Simulation summary

## oxygen on Tb(0001)
r²SCAN (VASP, four layers) results
remark: unreliable for Cr and the heavier lanthanides; may be unconverged
change in work function at 1/4 ML: 0.23 eV

## oxygen on a monolayer of Hf on Nb on Hf(0001)
HSE06 (VASP, free layers: 2, k points: 12, layers: 4) results
remark: may be unconverged
change in work function at 1/4 ML: -0.25 eV

## O/Sc(1 ML)/Hf(0001)
BEEF-vdW (VASP, free layers: 3, k points: 12, layers: 7) results
remark: may be unconverged
change in work function at 1/4 ML: -0.06 eV

## oxygen on a monolayer of Co on Ir(111) at -4% strain
the mean of r²SCAN and BEEF-vdW results
remark: may be unconverged
change in work function at 1/4 ML: 0.56 eV